near-interface Si dangling bond with three C back-bonds at SiO2 on both polar faces of 4H-SiC, in model 2, depth 0.8 Å in the 4H-SiC, SiO2 on Si-face (0001), interface 1; TASK (remark: one site in one model; shallow levels aren't counted); most stable defect charge state at the valence-band edge of 4H-SiC: 1 e; equilibrium defect charge with EF aligned to the bottom of the conduction band of 4H-SiC: -1 e